First-principles data

## WMnBa2O6 (I4/mmm), F-for-O substitution (F(O)), 1 in every 18 substituted
PBEsol results
remark: not the ground state
net spin magnetisation per cell: 14 μB
maximum site-projected spin moment: 4.075 μB

## VTiO4 (P2_1/m), P-for-O substitution (P(O)) (site 4 of 4), 1 in every 16 substituted
MS1 results
net spin magnetisation per cell: 3 μB
maximum site-projected spin moment: 1.011 μB